Simulation summary

With r²SCAN+SOC, we obtain for Ag2HgSiTe3Se (Cm) a VB spin splitting of 7 meV, a valence-band spin-splitting constant of 0.43 eV Å, a spin splitting of the conduction band of 18 meV and a conduction-band spin-splitting coefficient α of 1.0 eV Å.

With r²SCAN+SOC, we obtain for Rb3Na2I3Cl2 (I4/mmm) a VB spin splitting of 0.00 meV, a valence-band spin-splitting constant of 0.00 eV Å, a spin splitting of the conduction band of 0.00 meV and a conduction-band spin-splitting coefficient α of 0.00 eV Å.

Calculations on Sr3AgSbO6 (R-3c) with r²SCAN+SOC yield a VB spin splitting of 0.00 meV, a valence-band spin-splitting constant of 0.00 eV Å, a spin splitting of the conduction band of 0.00 meV and a conduction-band spin-splitting coefficient α of 0.00 eV Å.

With r²SCAN+SOC, we obtain for La6N3S4Br (Pnma) a VB spin splitting of 0.00 meV, a valence-band spin-splitting constant of 0.00 eV Å, a spin splitting of the conduction band of 0.00 meV and a conduction-band spin-splitting coefficient α of 0.00 eV Å.